DFT results

r2SCAN predicts that an In dopant on a W site (InW) in a sheet of WSe<sub>2</sub> (1-in-12 replacement) has an electron affinity of 4.9 eV.
rev-vdW-DF2 predicts that neutral antisite Ga on the Hf sublattice (GaHf) in Hf<sub>3</sub>Rh<sub>2</sub>NiGa<sub>3</sub> (P31m, trigonal) (27-atom simulation cell) has a density of states within about 0.4 eV of the Fermi level of 0.496 states/eV per atom.
r2SCAN gives an Al dopant on a Sn site (AlSn) (site 2 of 2) in SnF<sub>3</sub> (Fm-3m, cubic) (1-in-8 replacement) (remark: doubtful) a net spin moment of the cell of 0.112 μB and a largest spin moment on one atom of 0.046 μB.
HSE12s predicts that the (100) Mg<sub>3</sub>S<sub>2</sub>Se surface (Immm, orthorhombic) (slab thickness = 9.3 Å) has an ionization potential of 5.5 eV.
TM gives the (010) surface of Sc4AsTe4 (C2/m) (8.0 Å film) (remark: doubtful: it includes the strain energy of another functional's geometry) a surface energy of 0.9 J/m2.
PBEsol gives Mo substituting for Ga in Cr2GaC MAX phase (P63/mmc) (1 in 8) a lattice constant a of 2.820 Å, a lattice constant c of 12.52 Å, a mean distance from the doped site to its 12 nearest neighbours of 2.729 Å and a change in volume per atom of 0.234 %.
r2SCAN+rVV10 predicts that a Pb dopant on an Al site (PbAl) (site 3 of 3) in Al<sub>4</sub>CO<sub>4</sub> (Cmc2<sub>1</sub>, orthorhombic) (x_Pb = 6.25%) has a net spin moment of the cell of 1 μB and a largest spin moment on one atom of 0.333 μB.
r2SCAN predicts that As substituting for P in Ag2HPS4 (P1) (1 in 4) has a calculated widest gap near the Fermi level of 1.641 eV and a calculated gap between filled and empty levels of 1.641 eV.
PET-OMat-S (machine-learned potential) predicts that a neutral Ga vacancy defect (VGa) (site 3 of 3) in Ca<sub>2</sub>Pt<sub>3</sub>InGa<sub>4</sub> (P-4m2, tetragonal) (supercell size: 30 atoms, reference: pure elements) has a formation energy of 0.4 eV.
HISS gives the (010) surface of ZrPt6Zn5 (Cmmm) (18.0 Å film) a density of states within about 0.2 eV of the Fermi level of 0.286 states/eV per atom.
LDA gives the (100) Hg<sub>2</sub>Zn<sub>3</sub>Se<sub>5</sub> surface (Imm2, orthorhombic) (slab thickness = 8.2 Å) (remark: doubtful: it includes the strain energy of another functional's geometry) a surface energy of 0.4 J/m2.
HSE06 predicts that the (001) TiTaSn surface (I4/mmm, tetragonal) (slab thickness = 21.9 Å) has a calculated band gap of 0.0 eV.